TlScPuBr6 [P-31c]
functional: r²SCAN+U
formation energy: -1.73 eV/atom

NbAl2 [Cmmm, orthorhombic]
functional: DFT (r2SCAN)
formation energy: -0.40 eV/atom

Y3Pd4Al2 [C2/m]
functional: DFT (r2SCAN)
formation energy: -0.90 eV/atom

C4H8Cl2N8Zn [P-1, triclinic]
functional: r²SCAN+rVV10
formation energy: -0.33 eV/atom

Ag2CuCoO4 [P2/m, monoclinic]
functional: r²SCAN+U
formation energy: -0.76 eV/atom

Rb2SrMgI6 [R-3]
functional: r²SCAN+rVV10
formation energy: -1.61 eV/atom

V3Mo2Ru [Cmmm]
functional: DFT (r2SCAN)
formation energy: -0.26 eV/atom

YCrCl6 [C2, monoclinic]
functional: r²SCAN+U+rVV10
formation energy: -1.99 eV/atom

In3NpF7 [Cm, monoclinic]
functional: r²SCAN+U
formation energy: -2.74 eV/atom

Mg2Ag8Al [Immm]
functional: DFT (r2SCAN)
formation energy: -0.05 eV/atom

Sc4IrSb [P2_1/m, monoclinic]
functional: DFT (r2SCAN)
formation energy: -0.79 eV/atom

Zn4MnSe5 [P3m1, trigonal]
functional: DFT (r2SCAN)
formation energy: -0.86 eV/atom

YbZrAs2 [R-3m, rhombohedral]
functional: DFT (r2SCAN)
formation energy: -1.51 eV/atom

C30H10Eu4O26 [P-1, triclinic]
functional: r²SCAN+rVV10
formation energy: -1.06 eV/atom

Tl2SmHoS4 [P2/m, monoclinic]
functional: r²SCAN+rVV10
formation energy: -1.72 eV/atom

CaRuCl6 [C2/m]
functional: r²SCAN+rVV10
formation energy: -1.47 eV/atom